DFT results

SrTaNO2 in P4mm by SCAN → directionally averaged hole effective mass (harmonic mean) 0.549 m_0
Ga2SeTe2 in #44, ε_[100] = +0.75%, uniaxial by GLLB-SC → directionally averaged hole effective mass (harmonic mean) 0.429 m_0
orthorhombic ZnSnN2 in #33 by GLLB-SC → directionally averaged hole effective mass (harmonic mean) 0.257 m_0
ordered GaTe0.5Se0.5 in #187 by r2SCAN+D3(BJ) → directionally averaged hole effective mass (harmonic mean) 0.221 m_0